Computed values

## a-InGaZnO4 (low density, 4.75 g/cc), O atom (bonded to 2 In and 1 Zn; 2.41 Å from the defect) at an O vacancy holding two H (charge +2; as one H on metal and a hydroxyl; the missing O was bonded to 2 In and 1 Ga; nearest metals Ga at 1.7 Å, In at 2.0 Å, In at 2.3 Å, In at 3.6 Å and Zn at 4.6 Å)
r2SCAN results
remark: not checked against measurements; a learned potential made the glass; without the cell's charged background, about 0.2 eV higher per unit of positive charge; with the core hole its sign may differ
initial-state contribution to the O 1s binding energy shift from the average over O atoms in the defect-free film: 0.51 eV
change in the atom's initial-state O 1s binding energy on introducing the defect: 0.97 eV

## gas-phase dissociative ionization e⁻ + MoCpMe(CO)3 → MoCpMe(CO)2 + CO⁺ + 2 e⁻
r2SCAN-D4//ωB97X-D3(BJ) results
remark: not checked against measurements
thermochemical threshold Eth(0 K): 15.64 eV

## CCCO* dissociation into C2* and CO* on Rh(211)
RPBE//rev-vdW-DF2 results
remark: not checked against measurements
ΔE_rxn (species adsorbed separately): -0.67 eV

## Al(CH3)I2* → Al(CH3)I* + I* on Mo(111)
rev-vdW-DF2 results
length of the breaking Al-I bond in the transition state: 3.75 Å
abs(ν_imag) at the TS, rigid slab: 28 1/cm
net Bader charge on the adsorbate in the activated complex: -0.40 e
zero-point energy contribution to the forward activation barrier: 0.00 eV

## diamond cubic silicon [Fd-3m], Mg at a substitutional site (Mg_{Si}), lowest-energy configuration for each charge state
HSE06 results
relaxation volume in charge state 0: 11.7 Å^3
formation energy sensitivity to equibiaxial tensile strain in the (001) plane for the defect with charge 0, ∂E_form/∂ε: -90 meV/%
dE_f/dε for uniaxial stress ∥ [110] (ε > 0 in tension, q = 0, min. over orientations): -67 meV/%
strain derivative of the defect formation energy for uniaxial stress along [110] (tensile strain positive), charge state 0, maximum over defect orientations: -17 meV/%

## clean Ru(0001), C atom (bonded to H and 2 C; one of 2 alike) of intact adsorbed aniline, coverage = 0.99/nm2
PBEsol ΔSCF on r2SCAN+rVV10 geometries results
remark: its lab check passed, but had no case like this
C 1s BE (vs. EF, one-point calibration to experiment): 284.74 eV

## the gas-phase dissociative ionization e⁻ + GaH2(OtBu) → GaH2 + OtBu⁺ (rearranged) + 2 e⁻
ωB97M-V//ωB97X-D3(BJ) results
remark: not checked against measurements
thermochemical threshold Eth(0 K): 9.86 eV

## bulk InF3 [R-3c], etch reaction InF3(s) + HNMe2(g) → InF2(NMe2)(g) + HF(g)
ωB97M-V//r2SCAN+rVV10 results
remark: only r2SCAN+rVV10 has a lab check's verdict
overall energy of reaction per atom etched: 3.88 eV

## silicon dangling bond with two N neighbors and one O neighbor, near the interface between Si(001) and Si4O5N2, depth in a-Si4O5N2 = 1.9 Å, relative to interface 1
HISS results
remark: one site in one model; the same calculation in HSE06 missed its lab check
(+1/0) charge transition level above the Si VBM: 1.29 eV

## the gas-phase dissociative ionization e⁻ + PH(OMe) → P(OMe) + H⁺ + 2 e⁻
ωB97M-V//ωB97X-D3(BJ) results
remark: not checked against measurements
thermochemical threshold Eth(0 K): 16.61 eV

## LaIr3B2 [P6/mmm], DFT-r2SCAN optimised crystal structure
r2SCAN+SOC + Boltzmann transport with a constant mean free path results
remark: the same calculation in r2SCAN missed its lab check; so anisotropic that a polycrystal's value can lie far from the mean
low-field ordinary Hall constant at 295 K for a field applied along the a direction (positive if hole-like): 1.92 ×10⁻¹⁰ m³/C
ordinary weak-field Hall coefficient at 295 K with the field along the c axis (negative for electron-like carriers): 7.19 ×10⁻¹⁰ m³/C
ordinary RH at 295 K (low-field limit, directional average, negative if electron-like): 3.67 ×10⁻¹⁰ m³/C

## gas-phase elimination of atomic chlorine from HfCl(OH)⁺ yielding Hf(OH)⁺
ωB97M-V//ωB97X-D3(BJ) results
remark: not checked against measurements; spin-contaminated
energy change on dissociation at 0 K: 4.44 eV

## Si(OSiH3)(OH)F–OSiH3 + H3O⁺(aq) (Si–O acid hydrolysis, SiO2 cluster model), plus 3 explicit H2O, etchant conc. 1 M, proceeding associatively
ωB97M-V/C-PCM//B3LYP-D4 results
remark: this method missed its lab check; probably too high, as the hydronium must stay beside the bond
ΔG‡(25 °C, largest rise from reactants or any earlier minimum): 92.6 kJ/mol
log10 of the reaction rate per bond in 1/s from the Eyring equation at 25 °C with 1 M etchant: -3.4

## aqueous equilibrium [MnCl3(H2O)2]⁻ ⇌ [MnCl3(OH)]²⁻ + H2O + H⁺
ωB97M-V/SMD//B3LYP-D4 with 12 explicit outer waters results
remark: this method missed its lab check; the method's mean absolute error on like measurements is 1.6 log units
acid dissociation exponent at 25 °C: 11.1
standard Gibbs energy of reaction (ΔrG°) at 25 °C: 63.1 kJ/mol

## a-In–Ga–Zn–O with cation ratio In:Ga:Zn = 1:1:2, O atom (bonded to 2 In and 1 Zn; to 2 In and 2 Zn without the defect; 2.60 Å from the defect) at interstitial H (charge -1; as a hydroxyl; nearest metals Zn at 2.3 Å, Zn at 2.4 Å, In at 2.5 Å, Zn at 2.8 Å and Zn at 3.1 Å)
LAK on r2SCAN geometries results
remark: such values missed their lab check; a learned potential made the glass; metals trap two of the electrons, and in HSE06 such forms are almost never as stable as charge +1; the sign means little, as η is near 1
¹⁷O quadrupolar coupling constant C_Q: -3.44 MHz

## gaseous Mo(cod)(CO)⁻, doublet, anion of: carbonyl(1,5-cyclooctadiene)molybdenum
ωB97X-D3(BJ) results
center-to-ligand d_min(Mo–C): 1.985 Å
max. central atom-ligand distance d(Mo-C): 2.200 Å
C-Mo-cod angle: 129 degrees

## adsorption system of HBr on hydroxylated Al2O3(0001) (α phase), 15.3 bridging OH nm^-2, non-dissociative adsorption, θ = 0.73 nm⁻²
RPA+rSE@PBEsol//r2SCAN+rVV10 results
remark: not checked against measurements; at best metastable, as a reacted form is lower in r2SCAN+rVV10
E_ads (negative for stable adsorption): -0.28 eV

## Cu self-adatom on Cu(100) with 25 at.% Au in the outermost layer
r2SCAN+rVV10 results
remark: the added element's arrangement is assumed
d_min(adatom–Cu) at the lowest-energy adsorption site: 2.35 Å
height h at the preferred adsorption site, above the top atom of the clean surface: 1.47 Å
Bader charge in the ground-state adsorption site: 0.08 e
adatom spin moment magnitude (Hirshfeld) at the preferred adsorption site: 0.00 μB

## tetragonal ZrO2:Ce (P42/nmc, Ce at 25% of cations), 0 GPa, Zr24Ce8O64 quasirandom supercell, single configuration
r2SCAN+rVV10 results
remark: this method missed its lab check; the polar phase is strongly distorted
energy relative to the polar orthorhombic Pca2_1 phase: -17.1 meV per formula unit

## amorphous In-Ga-Zn oxide (In:Ga:Zn = 1:1:4), O atom (of those within 4 Å) whose 1s level changes most at an O vacancy (charge +2)
r2SCAN with a full core hole results
remark: such values missed their lab check; a learned potential made the glass; some sites include a lasting rearrangement of the glass
O K-edge XAS center-of-mass shift vs. the same atom with no defect (avg. of 16 sites): -0.16 eV
shift of the intensity-weighted mean energy of the oxygen K-edge absorption from the same atom's defect-free value, minimum over 16 sites: -0.81 eV
maximum signed shift among 16 sites of the O K-edge NEXAFS centroid from that of the same atom in the defect-free cell: 0.20 eV
standard deviation (1σ) of the O K-edge absorption centroid shift over 16 sites: 0.27 eV
shift of the centroid of the O K-edge absorption (relative to the same atom without the defect, mean over the 4 sites where it's bonded to 1 In, 1 Ga and 1 Zn): -0.02 eV
shift of the centroid of the O K-edge absorption (relative to the same atom without the defect, mean over the 3 sites where it's bonded to 4 Zn): -0.10 eV

## gas-phase dissociative ionization e⁻ + Ge(vinyl)2 → Ge(vinyl)⁺ + C2H3 + 2 e⁻
ωB97M-V//ωB97X-D3(BJ) results
remark: not checked against measurements
thermochemical threshold Eth(0 K): 9.96 eV

## Te:Hf0.5Zr0.5O2 in the antipolar Pbca phase, 3.12 cation% Te, 0 GPa, Zr16Hf15TeO64 quasirandom supercell, single configuration
PBEsol results
remark: not checked against measurements
computed band gap (counting any defect levels): 3.06 eV

## fcc lithium metal, orientation-averaged, single crystal, diffuse surface scattering (p = 0)
RPBE + a Boltzmann size-effect model results
remark: not checked against measurements
line resistivity at 295 K (5 nm CD, aspect ratio 1): 28.8 uOhm cm
line resistivity at 295 K (10 nm CD, aspect ratio 1): 18.8 uOhm cm
line resistivity at 295 K (20 nm CD, aspect ratio 1): 13.7 uOhm cm
line resistivity at 295 K (50 nm CD, aspect ratio 1): 10.8 uOhm cm

## m-ZrO2(-111), initially bare, θ(HF) = 0.8 nm⁻², reaction HF(g) → HF(surface, split or whole), 1.33 nm² supercell
RPBE//r2SCAN+rVV10 results
remark: not checked against measurements
ΔEr averaged over coverage from 0 to this value: -1.34 eV